DFT results

## cubic Ti$_{3}$Sn (Pm$\bar{3}$m), substitutional lead impurity at the tin site (PbSn), substitution level 1/8
DFT-r2SCAN results
substitution energy: 0.80 eV

## monoclinic Sc$_{2}$Al$_{3}$Ge$_{2}$ (C2/m), (100) surface plane, slab thickness = 14.4 Å
DFT-PBEsol results
surface energy: 1.32 J/m²